Within r2SCAN+rVV10, one Cl2 molecule in amorphous Si4O5N2 network (at rest in the deepest energy well of a single cell, centered 2.42 Å from the closest atom of the undisturbed matrix, with a closest contact of 2.84 Å between Cl and O) (remark: a learned potential made the glass; for the intact gas, which may also react with the glass) is found to have an atoms-in-molecules (AIM) net molecular charge of -0.02 e, a bond distance within the molecule of 1.997 Å, a max. atomic displ. (host atoms) of 0.32 Å and a glass strain energy of 0.20 eV.
the gas-phase DEA reaction ZrCl2(NH2) + e⁻ → ZrCl(NH2) + Cl⁻ was studied in CCSD(T)//ωB97X-D3(BJ) (remark: not checked against measurements; a ground state's spin is unsure), where its thermochemical threshold E_th(0 K) equals 1.94 eV.
an O vacancy with added S near the interface of amorphous Al2O3 on amorphous InGa3Zn2O8 (0.3 Å into the amorphous InGa3Zn2O8 from interface 1) was studied in r2SCAN meta-GGA (remark: one site in one model; includes a wider rearrangement of the stack; a lower structure may be missing; not checked against measurements), where its passivation reaction energy (negative if exothermic) exchanging atoms with orthorhombic S8 (Fermi level at mid-gap of amorphous InGa3Zn2O8) equals 0.86 eV and its ΔE for passivation by H2S with H2 released, negative if exothermic, E_F at mid-gap of a-InGa3Zn2O8 equals 1.14 eV.
A (332)-oriented surface of TiN (titanium nitride) (Fm-3m) (unreconstructed stepped surface with N-terminated (111) terraces, edge termination favoured by PBEsol at midpoint chemical potentials, minimum coordination number 3 (on N), N-deficient by 0.67 atoms per period vs. bulk and terraces) was studied in LDA on rescaled PBEsol geometries (remark: not checked against measurements), where its work function equals 5.89 eV. Measurements on TiN (Fm-3m) find a work function of 4.7 eV.
The etch step (*Si)SiBr3 + H2O(g) → *SiH + SiBr3(OH)(g) (H2O breaking the last Si-Si back bond) on Si(111), with one H on each top Si atom (1.15 nm² cell) was studied in transition-state theory on HSE06-D3(BJ)//r2SCAN+rVV10 with a ωB97M-V cluster correction (remark: r2SCAN+rVV10 missed its lab check on barriers), where its log10 of the reaction rate per free site in s⁻¹ from the gas phase at 1 Torr and 25 °C equals -27.6, its log10 of the reaction rate per free site in s⁻¹ from the gas phase at 1 Torr and 250 °C equals -14.8, its log10 of the reaction rate per free site in s⁻¹ from the gas phase at 1 Torr and 600 °C equals -7.8, its log10 of the rate constant in s⁻¹ for passage from the adsorbed state through the TS at 25 °C equals -21.6 and its log10 of the rate constant in s⁻¹ for passage from the adsorbed state through the TS at 250 °C equals -8.0.
the coincidence interface of Si-terminated NiSi2(111) with Si-terminated 3C-SiC(111) (9:13 surface unit cells, twist angle 13.9°, in-plane strain in SiC of 2.9% and 2.9%) was studied in DFT (PBEsol) (remark: not checked against measurements; an idealized interface), where its cleavage energy within the NiSi2, with the interfacial NiSi2 layer remaining attached equals 2.47 J/m2.
Within HSE06 on r2SCAN+rVV10 geometries, Pbca-phase HfO2:W (W on 6.25% of cation sites) with compensating cation vacancies on 3.12% of cation sites (σ = 0, single SQS configuration, Hf29W2O64) (remark: not checked against measurements) is found to have a highest occupied level relative to that of the polar Pca2_1 phase, aligned at the anions of -0.17 eV and a lowest unoccupied level relative to that of the polar Pca21 phase, aligned at the anions of 0.00 eV.
Li-B co-doped wurtzite ZnO with 4.17% Li and 4.17% B on the cation sites (σ = 0, single SQS configuration, Zn44Li2B2O48) was studied in r2SCAN+rVV10 (remark: not checked against measurements), where its open-circuit longitudinal sound velocity along the c axis equals 6.53 km/s.
Zr substituting for Mo adjacent to V_Te in free-standing monolayer 2H-MoTe2 was studied in HSE06 hybrid DFT (remark: such sites, shapes and spins missed their lab check), where its nearest-neighbor distance of the Zr atom (to Te) in the -1 charge state equals 2.80 Å, its Q_B(Zr) at q = -1 equals 1.55 e, its nearest-neighbor distance of the Zr atom (to Te) in the -2 charge state equals 2.82 Å and its Q_B(Zr) at q = -2 equals 1.56 e.
Bi on Zr's site in monoclinic ZrO2 (P21/c) was studied in r2SCAN with HSE06 band edges (remark: spin-orbit coupling matters here, and is left out; the host's gap may be too narrow; this method missed its lab check), where its (+/-) CTL above the VBM equals 1.98 eV and its (+/-) CTL below the CBM equals 3.23 eV.
Within scalar-relativistic r2SCAN, a pair of neutral Pd and Sn atoms in vacuum (lowest-lying state found, classical elastic scattering, repulsive part of the interaction, Pd initially at rest, vs. Sn lab kinetic energy) (remark: not checked against measurements) is found to have a cross-section for nuclear stopping at an energy of 212 eV of 560 eV Å², a cross-section for nuclear stopping at an energy of 635 eV of 1100 eV Å², a cross-section for nuclear stopping at an energy of 2115 eV of 2040 eV Å² and a cross-section for nuclear stopping at an energy of 6346 eV of 3360 eV Å².
A vacancy–nitrogen defect pair (V(O)–N(O)) in sapphire (alumina) (charge +2, spin 1/2, about C1 symmetry, nucleus: O with 4 Al at 1.86 to 2.03 Å, 2.5 Å from the atom with the most spin) was studied in r2SCAN on HSE06 geometries, where its ¹⁷O nuclear quadrupole coupling e²Qq/h equals 1.93 MHz and its site spin magnetisation (Voronoi-cell integration) equals 0.029 electrons.